Simulation summary

Ba3In2WO9 [#164], (10-12) slab
functional: r2SCAN
surface energy: 1.1 J/m2

Cu2ZnSnSe3S [P1], (10-1) surface
functional: r2SCAN
surface energy: 0.4 J/m2

SrPbGeO4 [#19], (0 1 0) slab
functional: r2SCAN
surface energy: 0.6 J/m2

tetragonal strontium titanium oxide [#140], (1 0 0) slab
functional: r2SCAN
surface energy: 1.2 J/m2

orthorhombic ScRuSi, (1 1 2) slab
functional: r2SCAN
surface energy: 1.8 J/m2

SrLa4Pt4 [I4/m], (110) surface
functional: r2SCAN
surface energy: 0.7 J/m2

VCoSb [F-43m], (111) surface
functional: r2SCAN
surface energy: 1.4 J/m2

YZrCo7 [#166], (11-20) slab
functional: r2SCAN
surface energy: 2.1 J/m2

MnPdGe [#189], (11-21) slab
functional: r2SCAN
surface energy: 1.1 J/m2

Ag8Zn4Sc3NbF28 [#1], (1 0 0) slab
functional: r2SCAN
surface energy: 0.3 J/m2

SnIrO4 [#14], (1 0 -1) slab
functional: r2SCAN
surface energy: 1.8 J/m2

caesium tellurate [#62], (0 1 2) slab
functional: r2SCAN+rVV10
surface energy: 0.3 J/m2